Computed values

SevenNet-0 (machine-learned potential) gives LaTeF (R3̄m, rhombohedral) an E_f of -2.67 eV per atom.